First-principles data

When K2AgBiCl6 [R3] is calculated with r²SCAN+rVV10 (remark: without LO-TO splitting), the highest Γ-point phonon frequency is 272 cm-1.
When CsZnAlF6 [Imma] is calculated with DFT (r2SCAN) (remark: without LO-TO splitting), the highest Γ-point phonon frequency is 621 cm-1.